{"formula": "PdPtAuZn", "sg": "#139", "xc": "PET-OMat-S (machine-learned potential)", "bulk elastic modulus [GPa]": 160}